Computed values

Compound	Symmetry	Case	Theory	Remark	Result
monoclinic ZrO₂	No. 14	pair made of yttrium substituting for zirconium and magnesium substituting for zirconium, charge 0, spin 1/2, about C1 symmetry, nucleus: Zr with 7 O at 2.11 to 2.28 Å, 3.12 Å from the atom with the most spin	DD-PBE0 on HSE06 geometries	-	⁹¹Zr nuclear quadrupole coupling constant (NQCC) -41.3 MHz; N↑ − N↓ in the atom's Voronoi cell -0.005 electrons
ordered Hf₀.₅Zr₀.₅O₂	No. 7	sulfur substituting for oxygen, polar orthorhombic phase, Hf and Zr in alternate (001) planes, charge +1, spin 1/2, on the O site with 2 Hf and 1 Zr at a mean 2.11 Å, about C1 symmetry, nucleus: Zr with 6 O at 2.03 to 2.35 Å and 1 S at 2.50 Å, 2.5 Å from the atom with the most spin	HSE06 hybrid DFT	this charge is never the stable one	⁹¹Zr nuclear quadrupole coupling constant (NQCC) -37.4 MHz; ηQ 0.19; N↑ − N↓ in the atom's Voronoi cell -0.007 electrons; atomic s spin population ρs (PAW sphere) -0.002 electrons; d contribution to the site's PAW-sphere spin magnetisation -0.006 electrons